Computed values

Within HISS, Ba<sub>2</sub>HgAsBi (Cmc2<sub>1</sub>) is found to have a computed band gap of 0.28 eV.

Within HSE06 hybrid DFT, Ge<sub>2</sub>Si<sub>7</sub>C (11-20) (R3m) (3.7 Å slab) (remark: doubtful) is found to have a computed band gap of 0.50 eV.

Hg<sub>4</sub>Pd<sub>5</sub> (I4/mmm) was studied in DFT (PBEsol), where its computed band gap equals 0.00 eV.

Within evGW0@r2SCAN, Al<sub>4</sub>Te<sub>5</sub>S (Cm) is found to have a computed band gap of 2.77 eV.

Sr<sub>2</sub>Zr<sub>2</sub>Sb<sub>2</sub>OF<sub>2</sub> (100) (I4/mmm) (8.6 Å slab) was studied in BLYP, where its computed band gap equals 0.00 eV.

Within TM, BaCaZnAs<sub>2</sub> (110) (Cmc2<sub>1</sub>) (12.5 Å slab) is found to have a computed band gap of 0.99 eV.

Within r2SCAN meta-GGA, LaGa<sub>2</sub>Si<sub>2</sub> (P-3m1) is found to have a computed band gap of 0.00 eV.

Li<sub>2</sub>CaAg<sub>2</sub>P<sub>2</sub> (10-11) (R-3m) (10.9 Å slab) was studied in MS-B86bl, where its computed band gap equals 0.52 eV.

Y<sub>6</sub>CoCu<sub>5</sub> (001) (Immm) (14.4 Å slab) was studied in HSE12, where its computed band gap equals 0.00 eV.

When AgAlS2 (chalcopyrite, I-42d) is measured, the band gap is 3.13 eV. AgAlS<sub>2</sub> (Fdd2) was studied in DFT (PBEsol) (remark: doubtful: it relaxed to a cell whose proportions differ from the given one's by over 8%), where its computed band gap equals 1.83 eV.

Within HSE06 hybrid DFT, the (11-20) surface of Hf2AsP (R3m) (7.3 Å film) is found to have a computed band gap of 0.00 eV.

A (001) film of NaP (about 10 Å thick, with K for the outermost Na) was studied in HSEsol, where its computed band gap equals 1.15 eV.